| Formula | Symmetry | Case | Functional | Remark | Result |
|---|---|---|---|---|---|
| (010)-oriented ordered Mg₀.₅Cd₀.₅Se₀.₅Te₀.₅ surface | Cc | 17.6 Å thick film | DFT (PBEsol) | - | electron affinity (EA) 4.06 eV |
| ScZrCu₁₀ | Pmmm | neutral vacancy on the copper sublattice (site 1 of 5), 24-atom cell, chemical potentials of the pure elements | HSE06 hybrid DFT | doubtful: it includes the strain energy of another functional's geometry | defect formation energy 0.78 eV |
| Cd2In3AlO8 | R-3m | Ge substituting for In, 1 in 6 | DFT-LDA | doubtful: it includes the strain energy of another functional's geometry | substitution energy 0.23 eV |
| Ta3NbS10 | P1 | - | DFT (PBEsol) | doubtful: the gap is so narrow that the bands may be inverted | hole eff. mass (directional harmonic avg.) 0.234 m_e |
| TaNbCrFe | P4mm | (110) surface, 6.5 Å film | r2SCAN meta-GGA | - | computed E_gap 0.00 eV |
| Ta5MoC5 | P1 | - | r2SCAN+rVV10 | - | density of states within about 0.4 eV of the Fermi energy 0.328 states/eV per atom; excess enthalpy over a mechanical mixture of C2/m Mo₆C₅ and C2/m Ta₆C₅ -9.816 meV/atom |
| Mn2PtPd | Pmmm | (110) surface, 4.4 Å film | PBEsol+DMFT | not the ground state | largest local d moment surviving at long times in the paramagnet 4.126 Bohr magnetons; largest unscreened (instantaneous) d-shell local moment 4.197 Bohr magnetons |
| (112̄0)-oriented Sr₂FeAuO₆ surface | R3̄ | 5.6 Å thick film | r2SCAN meta-GGA | not the ground state | electron affinity (EA) 5.09 eV |